First-principles data

1. chalcopyrite-type ZnSiP2(110) surface, 3.8 Å thick film: r²SCAN EA 4.32 eV
2. TiNbO4 in Cmmm, No. 65: LAK (remark: doubtful) electronic density of states near the Fermi level (within about 0.4 eV) 0.467 states/eV per atom